DFT results

When a neutral arsenic vacancy (next to 4 Al) in Al2 As2 Ga1 P1 (space group P3m1, No. 156) (24-atom cell, from the pure elements) is calculated with PBEsol (remark: doubtful), the formation energy E_f is 3.70 eV. When neutral lithium at an interstitial site in Ge1 N4 Si2 (space group I-42d, No. 122) (28-atom cell, from the pure elements) is calculated with PBE, the formation energy E_f is 3.29 eV. When a neutral S vacancy in NbSSe (space group P-6m2) (24-atom cell, from the pure elements) is calculated with rev-vdW-DF2 (remark: doubtful: it includes the strain energy of another functional's geometry), the formation energy E_f is 2.90 eV. When a neutral nickel vacancy (next to 4 Co and 8 Ni) in Co1 Mn1 Ni6 (space group P4/mmm, No. 123) (32-atom cell, from the pure elements) is calculated with PBE (remark: doubtful: it includes the strain energy of another functional's geometry), the formation energy E_f is 1.60 eV.